Simulation summary

formula  system  method  remark  eigenvalue of A(²⁹Si) closest to zero [MHz]  middle principal silicon-29 HFC value by magnitude [MHz]  largest-magnitude principal value of the ²⁹Si hyperfine tensor [MHz]
diamond cubic Si  Mg(Si), charge 0, spin 1, about C3v symmetry, nucleus: Si with 4 Si at 2.34 to 2.36 Å, 3.69 Å from the atom with the most spin, mean of 3 alike  HSE06  the isotropic part lacks core polarization  -4.00  -4.17  -9.85